Compound  Space group  Case  Theory  Remark  Result
NdBrF2  P21/m, No. 11  -  r2SCAN+rVV10  -  formation energy per atom -3.7 eV atom⁻¹
LiBaBS3  P21/c  -  hybrid DFT (HSE06)  -  calculated E_gap 3.1 eV
rhodium iridium oxide (RhIrO4)  Cmmm, No. 65  -  DFT (r2SCAN)  -  volume per atom 11 Å³ per atom
Th-Os-Pt compound Th5OsPt4  I4/m, No. 87  -  r2SCAN+rVV10  73% if the elements aren't told apart  largest {hkl} Wulff area fraction 46 %
ordered AlAs0.25P0.75  Amm2, No. 38  -  hybrid DFT (HSE06)  -  calculated Eg^dir 2.11 eV; calculated Eg (with SOC) 1.96 eV
calcium uranium oxide (Ca3UO6)  R-3, No. 148  -  DFT (r2SCAN)  -  calculated Eg^dir 2.51 eV
TiNiGa  P-62m  -  DFT (r2SCAN)  -  formation energy per atom -0.6 eV atom⁻¹
L21 Co2NbGa  -  -  DFT (r2SCAN)  -  formation energy per atom -0.3 eV atom⁻¹
Ti4BN2  Cmcm  dilute Pd solute  DFT (r2SCAN)  -  heat of solution of palladium on the boron sublattice 0.54 eV; enthalpy of solution of Pd substituting for B at the solubility limit 1.41 eV; volume change per Pd atom substituting for B 11.5 Å^3
zirconium germanide (ZrGe2)  Cmcm, No. 63  selenium interstitial (Se_{i})  DFT (r2SCAN)  sensitive to the k-mesh, with the framework broken  binding energy for single-Se insertion -4.52 eV
SnGe2O6  C2/c, No. 15  -  hybrid DFT (HSE06)  -  calculated E_gap 4.3 eV
actinium indium telluride (Ac2InTe)  Fm-3m, No. 225  -  DFT (r2SCAN)  -  formation energy per atom -0.9 eV atom⁻¹